Computed values

crystal; space group; functional; stiffness matrix element C46 [GPa]
monoclinic La3 O24 Y13; C2; r2SCAN meta-GGA; -0.6